Calculations on a free-standing [100] nanowire (d = 0.47 nm) of OsSi (osmium monosilicide) (Pm-3m) (4 atoms per repeat, as Os2Si2) with r2SCAN meta-GGA (remark: magnetic here, unlike the bulk, perhaps spuriously) yield a mean relative bond-length change Δd/d0 on relaxing the ideal bulk-truncated structure of -4.5 % and a maximum internuclear distance across the wire of 2.7 Å.